formula & symmetry & functional & Hill-averaged shear modulus G$_{H}$ [GPa] & Hill Young's modulus E$_{H}$ [GPa] & C$_{11}$ [GPa] & C$_{12}$ [GPa] & C$_{13}$ [GPa] \\
\hline
Cd$_{2}$SSe & R3m & LDA & 17.11 & 47.04 & 90.96 & 50.48 & 45.59 \\